Simulation summary

| Formula | Case | Theory | Remark | Energy barrier with respect to the adsorbed state [eV] | Transition-state energy relative to the separated reactants [eV] |
|---|---|---|---|---|---|
| amorphous HfO₂ (6.7 OH/nm²) after the reaction O-H* + Ru(PhEt)(Et-chd) → O-Ru(PhEt)(Et-chd·H)* | reaction Ru(PhEt)(Et-chd·H)* + H2 → Ru(Et-chd·H)(H2)* + PhEt (with further changes of bonds), A = 1.19 nm² per cell | r²SCAN+rVV10 | not checked against measurements; a lower path may exist; one patch of a glass that a learned potential made; the precursor's own reaction is doubtful; the saddle covers only part of the step | 1.25 | 1.11 |
| bare copper(110) | reaction MoCl5 → MoCl4* + Cl*, A = 1.08 nm² per cell | rev-vdW-DF2//r²SCAN+rVV10 | r2SCAN+rVV10 missed its lab check on barriers; the saddle may be that of another motion | 0.21 | -3.62 |